Crystal  Space group  Method  Remark  Mixing energy relative to Ta5Ir and Ta5Ni in the C2/m structure [meV per atom]
IrNiTa10  P-1  GGA-PBEsol  doubtful: the cell and its end members may not have kept one structure  -1.500